{"formula": "CoIr₅", "sg": "P4/mmm, tetragonal", "xc": "DFT (LDA)", "density of states within about 0.2 eV of the Fermi level [states/eV per atom]": 1.079, "spin polarisation near the Fermi level [%]": -7.49, "largest spin moment on one atom [μB]": 1.154}
{"formula": "Cu₃Ge", "sg": "I4/mmm, tetragonal", "xc": "OFR2", "density of states within about 0.2 eV of the Fermi level [states/eV per atom]": 0.256, "mean Fermi velocity [10⁵ m/s]": 8.544}
{"formula": "CaTi2Ir2", "sg": "I4/mmm", "case": "at 5 GPa", "xc": "hybrid DFT (HSE06)", "density of states within about 0.2 eV of the Fermi level [states/eV per atom]": 0.559}
{"formula": "Ag₆AlZn", "sg": "P6̄m2, hexagonal", "case": "at the lattice parameters of MgAg₆Al", "xc": "DFT-PBEsol", "density of states within about 0.2 eV of the Fermi level [states/eV per atom]": 0.316}
{"formula": "As₂SZr₂", "sg": "I4/mmm, tetragonal", "xc": "mTASK", "density of states within about 0.2 eV of the Fermi level [states/eV per atom]": 0.135}
{"formula": "AuFe₂Zn", "sg": "P4/mmm, tetragonal", "xc": "DFT (LDA)", "density of states within about 0.2 eV of the Fermi level [states/eV per atom]": 0.758, "mean Fermi velocity [10⁵ m/s]": 2.830, "spin polarisation near the Fermi level [%]": -68.52, "largest spin moment on one atom [μB]": 2.585}
{"formula": "Au₃In", "sg": "I4/mmm, tetragonal", "xc": "SOGGA", "density of states within about 0.2 eV of the Fermi level [states/eV per atom]": 0.301}
{"formula": "AsC₂Lu₄Sn", "sg": "P6̄m2, hexagonal", "xc": "WC", "density of states within about 0.2 eV of the Fermi level [states/eV per atom]": 0.235}
{"formula": "LaPZn₅", "sg": "P4/mmm, tetragonal", "xc": "hybrid DFT (HSE06)", "density of states within about 0.2 eV of the Fermi level [states/eV per atom]": 0.418}
{"formula": "NbW₂", "sg": "Fd3̄m, cubic", "xc": "DFT (LDA)", "density of states within about 0.2 eV of the Fermi level [states/eV per atom]": 1.162}
{"formula": "AsB₄N₂P", "sg": "P3m1, trigonal", "xc": "TM", "density of states within about 0.2 eV of the Fermi level [states/eV per atom]": 0.088}
{"formula": "In3NAs2", "sg": "P3m1", "case": "-1% biaxial strain in the (10-10) plane", "xc": "MS0", "density of states within about 0.2 eV of the Fermi level [states/eV per atom]": 0.105, "energy relative to the unstrained cell [meV/atom]": 1.910, "mean in-plane stress, positive in tension [GPa]": -1.130}
{"formula": "AlCaGa₃", "sg": "I4mm, tetragonal", "case": "pressure: 4 GPa", "xc": "DFT-PBEsol", "density of states within about 0.2 eV of the Fermi level [states/eV per atom]": 0.181}
{"formula": "C₂NbTaTi₂", "sg": "P3m1, trigonal", "xc": "r²SCAN-L", "density of states within about 0.2 eV of the Fermi level [states/eV per atom]": 0.970}
{"formula": "Au₂Ba₂Sn", "sg": "Immm, orthorhombic", "case": "-1.5% biaxial strain parallel to (100)", "xc": "LDA (VWN)", "density of states within about 0.2 eV of the Fermi level [states/eV per atom]": 0.375}
{"formula": "MoTa₂V₃", "sg": "R3̄m, rhombohedral", "xc": "HSE12s", "density of states within about 0.2 eV of the Fermi level [states/eV per atom]": 0.270}
{"formula": "InNi₃Zn₂", "sg": "R3̄m, rhombohedral", "xc": "mBEEF", "density of states within about 0.2 eV of the Fermi level [states/eV per atom]": 0.825}
{"formula": "FTi", "sg": "R3̄m, rhombohedral", "case": "+1% biaxial strain parallel to (0001)", "xc": "DFT (r2SCAN)", "remark": "doubtful: the average over energy may be far from the value at the Fermi level itself, and can even change the other way", "density of states within about 0.2 eV of the Fermi level [states/eV per atom]": 0.358, "mean Fermi velocity [10⁵ m/s]": 1.345}
{"formula": "Ag₂PbTe₄Zn", "sg": "I4̄2m, tetragonal", "case": "pressure: 2 GPa", "xc": "r²SCAN+SOC", "density of states within about 0.2 eV of the Fermi level [states/eV per atom]": 0.226}
{"formula": "AlPt₄Ta", "sg": "F4̄3m, cubic", "xc": "mBEEF", "density of states within about 0.2 eV of the Fermi level [states/eV per atom]": 0.504}
{"formula": "AgPPd", "sg": "F4̄3m, cubic", "xc": "HSE12s", "density of states within about 0.2 eV of the Fermi level [states/eV per atom]": 0.428, "mean Fermi velocity [10⁵ m/s]": 9.272}
{"formula": "CsCl-type RhIn", "sg": "Pm-3m", "case": "-1.6% biaxial strain in the (110) plane", "xc": "SCAN", "density of states within about 0.2 eV of the Fermi level [states/eV per atom]": 0.522, "mean Fermi velocity [10⁵ m/s]": 4.356, "energy relative to the unstrained cell [meV/atom]": 7.909, "mean in-plane stress, positive in tension [GPa]": -4.740}
{"formula": "WMo3N4", "sg": "P-3m1", "xc": "DFT (r2SCAN)", "density of states within about 0.2 eV of the Fermi level [states/eV per atom]": 0.343}
{"formula": "LaP₂Sc", "sg": "R3̄m, rhombohedral", "xc": "DFT-PBEsol", "density of states within about 0.2 eV of the Fermi level [states/eV per atom]": 0.148, "shear modulus (Hill average) [GPa]": 51.10, "Young's modulus (Hill average) [GPa]": 128.5, "elastic constant C11 [GPa]": 150.5, "elastic constant C12 [GPa]": 48.22, "elastic constant C13 [GPa]": 63.73}
{"formula": "CdLaYZn", "sg": "P4mm, tetragonal", "xc": "DFT-PBEsol", "density of states within about 0.2 eV of the Fermi level [states/eV per atom]": 1.069, "mean Fermi velocity [10⁵ m/s]": 2.311, "shear modulus (Hill average) [GPa]": 22.73, "Young's modulus (Hill average) [GPa]": 60.16, "elastic constant C11 [GPa]": 70.78, "elastic constant C12 [GPa]": 50.21}
{"formula": "Hf₄Mg₃Zr₂", "sg": "P1̄, triclinic", "xc": "HISS", "density of states within about 0.2 eV of the Fermi level [states/eV per atom]": 0.383}
{"formula": "MoTa₂W₄", "sg": "R3̄m, rhombohedral", "xc": "optB88-vdW", "density of states within about 0.2 eV of the Fermi level [states/eV per atom]": 0.399}
{"formula": "AgAlLaY", "sg": "F4̄3m, cubic", "xc": "hybrid DFT (HSE06)", "density of states within about 0.2 eV of the Fermi level [states/eV per atom]": 0.660, "mean Fermi velocity [10⁵ m/s]": 2.888, "shear modulus (Hill average) [GPa]": 28.14, "Young's modulus (Hill average) [GPa]": 72.68, "elastic constant C11 [GPa]": 84.45, "elastic constant C12 [GPa]": 44.94}
{"formula": "CaIr₂Si₂Sr", "sg": "P4mm, tetragonal", "xc": "HSE12s+SOC", "density of states within about 0.2 eV of the Fermi level [states/eV per atom]": 0.422}
{"formula": "Mn₂Nb₃Pd", "sg": "P4/mmm, tetragonal", "xc": "DFT (r2SCAN)", "density of states within about 0.2 eV of the Fermi level [states/eV per atom]": 0.535}
{"formula": "Ag₃BCa", "sg": "P6̄m2, hexagonal", "xc": "DFT-PBEsol", "density of states within about 0.2 eV of the Fermi level [states/eV per atom]": 0.406, "shear modulus (Hill average) [GPa]": 23.25, "Young's modulus (Hill average) [GPa]": 63.70, "elastic constant C11 [GPa]": 156.3, "elastic constant C12 [GPa]": 75.41, "elastic constant C13 [GPa]": 53.49}
{"formula": "IrMnRhSn", "sg": "Pmmm, orthorhombic", "case": "at the lattice parameters of MnCoIrSn", "xc": "DFT-PBEsol", "density of states within about 0.2 eV of the Fermi level [states/eV per atom]": 0.634, "mean Fermi velocity [10⁵ m/s]": 3.388, "spin polarisation near the Fermi level [%]": 32.08, "largest spin moment on one atom [μB]": 3.535}